Computed values

We ran PBEsol on HSE06 geometries on Mg on Si's site next to interstitial Li in alpha-quartz SiO2 (P3221) (charge +1, spin 1, about C2 symmetry, nucleus: Li with 4 O at 1.89 to 2.04 Å and 1 Mg at 2.58 Å, part of the defect, 4.06 Å from the atom with the most spin) (remark: the ground state is unsure) and found that its contact hyperfine coupling to the lithium-7 nucleus is -0.55 MHz, its anisotropic ⁷Li hyperfine constant b (A∥ = a + 2b) is 0.26 MHz, its ⁷Li quadrupole coupling constant (QCC) is -0.14 MHz and its net unpaired spin inside the atomic Voronoi polyhedron is 0.001 electrons.

We ran HSE06 on Li_i–Zn_Si in diamond cubic Si (Fd-3m, cubic) (charge 0, spin 1/2, about C1 symmetry, nucleus: Li with 1 Zn at 2.38 Å and 9 Si at 2.49 to 2.84 Å, part of the defect, 2.68 Å from the atom with the most spin) (remark: probably depends on the cell's size) and found that its contact hyperfine coupling to the lithium-7 nucleus is -2.45 MHz, its anisotropic ⁷Li hyperfine constant b (A∥ = a + 2b) is -0.49 MHz, its ⁷Li quadrupole coupling constant (QCC) is 0.06 MHz and its net unpaired spin inside the atomic Voronoi polyhedron is 0.013 electrons.

We ran PBEsol on HSE06 geometries on N_O–Li_Mg in cubic magnesium oxide (MgO) (Fm-3m, cubic) (charge 0, spin 1, about C2v symmetry, nucleus: Li with 5 O at 1.96 to 2.16 Å and 1 N at 2.28 Å, part of the defect, 2.28 Å from the atom with the most spin) and found that its contact hyperfine coupling to the lithium-7 nucleus is -0.36 MHz, its anisotropic ⁷Li hyperfine constant b (A∥ = a + 2b) is 2.01 MHz, its ⁷Li quadrupole coupling constant (QCC) is 0.01 MHz and its net unpaired spin inside the atomic Voronoi polyhedron is 0.016 electrons.

We ran DD-PBE0 on HSE06 geometries on Hf on Ga's site next to Li on Ga's site in β-Ga2O3 (C2/m) (charge +1, spin 1, on the Ga site with 4 O at a mean 1.84 Å and the Ga site with 6 O at a mean 2.00 Å, about C1 symmetry, nucleus: Li with 4 O at 1.82 to 1.94 Å, part of the defect, 1.94 Å from the atom with the most spin) and found that its contact hyperfine coupling to the lithium-7 nucleus is -3.17 MHz, its anisotropic ⁷Li hyperfine constant b (A∥ = a + 2b) is -1.62 MHz, its ⁷Li quadrupole coupling constant (QCC) is 0.17 MHz and its net unpaired spin inside the atomic Voronoi polyhedron is -0.004 electrons.